r2SCAN predicts that the (112̄1) Zn₅Sr surface (P6/mmm, hexagonal) has a specific surface energy of 0.91 J/m2.

r2SCAN gives the (0001) Mo₄Sc₃ surface (R3̄m, rhombohedral) a specific surface energy of 1.76 J/m2.

r²SCAN+rVV10 gives a (0 1 2̄) slab of phosphorus (P) (P1̄, triclinic) a specific surface energy of 0.16 J/m2.

r2SCAN gives the (112̄0) ZrBi₆O₁₂ surface (R3̄, rhombohedral) (remark: perhaps lowered by a distortion) a specific surface energy of 0.35 J/m2.

r2SCAN predicts that the (1 1 3̄) InAu₂Ag₂ surface (C2/c, monoclinic) has a specific surface energy of 0.87 J/m2.

r²SCAN+rVV10 predicts that the (1 1 2) ordered CdTe₀.₅Se₀.₅ surface (P4̄m2, tetragonal) has a specific surface energy of 0.40 J/m2.

r2SCAN predicts that the (1 1 2) Ga₇PdBa₂ surface (P4̄m2, tetragonal) has a specific surface energy of 0.78 J/m2.

r2SCAN gives a (1 1 0) slab of cuprite (cuprous oxide) a specific surface energy of 0.99 J/m2.

r2SCAN gives the (1 1 2) Fe₂MnB₄ surface (Immm, orthorhombic) a specific surface energy of 1.98 J/m2.

r²SCAN+rVV10 predicts that the (1 1 1) K₃AsSe₃ surface (P2₁3, cubic) has a specific surface energy of 0.35 J/m2.

r²SCAN+U gives the (111) surface of PbCuAsO4 (P-1) a specific surface energy of 0.34 J/m2.

r²SCAN+rVV10 gives the (112̄6) In₄HgAs₄Se surface (R3m, rhombohedral) (remark: perhaps lowered by a distortion) a specific surface energy of 0.76 J/m2.

r²SCAN+rVV10 gives the (1 3 1) AlZn₂Sc₃ surface (Cmmm, orthorhombic) a specific surface energy of 1.57 J/m2.

r2SCAN predicts that the (112̄0) ordered ZnSe₀.₈S₀.₂ surface (R3m, rhombohedral) has a specific surface energy of 0.42 J/m2.

r2SCAN predicts that the (11-22) surface of CaAuP (P63/mmc) has a specific surface energy of 0.89 J/m2.

r2SCAN gives the (101̄2) TaSc₄N₅ surface (P6₃/mmc, hexagonal) a specific surface energy of 2.46 J/m2.

r2SCAN gives the (111) surface of Fe2MnSi (F-43m) a specific surface energy of 2.10 J/m2.

r2SCAN predicts that the (0 1 0) ordered Ga₀.₇₅Al₀.₂₅N surface (Pm, monoclinic) has a specific surface energy of 2.15 J/m2.

r²SCAN+rVV10 predicts that a (1 1 0) slab of calcium bismuth tantalate (CaBi₂Ta₂O₉) (Cmc2₁, orthorhombic) has a specific surface energy of 1.34 J/m2.

r2SCAN gives the (132) surface of InAl2P3 (Imm2) a specific surface energy of 0.92 J/m2.

r2SCAN gives the (3 0 1̄) Cu₂B₂TeS₃ surface (C2, monoclinic) a specific surface energy of 0.29 J/m2.

r2SCAN predicts that the (0 0 1) MoGeAs surface (C2/m, monoclinic) has a specific surface energy of 1.36 J/m2.

r2SCAN predicts that the (0001) GdLaO₂ surface (R3̄m, rhombohedral) has a specific surface energy of 1.14 J/m2.

r2SCAN predicts that the (2 2 1) HgBa surface (Pm3̄m, cubic) has a specific surface energy of 0.51 J/m2.

r²SCAN+rVV10 predicts that the (0 0 1) ordered Zr₀.₇₅Ti₀.₂₅O₂ surface (Fmm2, orthorhombic) has a specific surface energy of 1.39 J/m2.

r2SCAN gives the (1 0 3) OsLaGe₃ surface (I4mm, tetragonal) a specific surface energy of 1.26 J/m2.

r2SCAN predicts that the (011̄2) IrInSr₃O₆ surface (R3̄c, rhombohedral) has a specific surface energy of 1.28 J/m2.

r2SCAN gives the (0 4 1) ordered Mg₁.₅Zn₀.₅Au surface (Cmmm, orthorhombic) a specific surface energy of 0.94 J/m2.

r2SCAN predicts that the (010) surface of Er4GeTe3 (Cmmm) has a specific surface energy of 0.58 J/m2.

r2SCAN predicts that the (1 2 0) Al₃Zr₂ surface (Fdd2, orthorhombic) has a specific surface energy of 1.83 J/m2.

r2SCAN predicts that the (1 0 3) Al₂ZnGeN₄ surface (I4̄2m, tetragonal) has a specific surface energy of 2.66 J/m2.

r2SCAN gives the (1 0 2) CoFeB₂ surface (Pmc2₁, orthorhombic) a specific surface energy of 2.20 J/m2.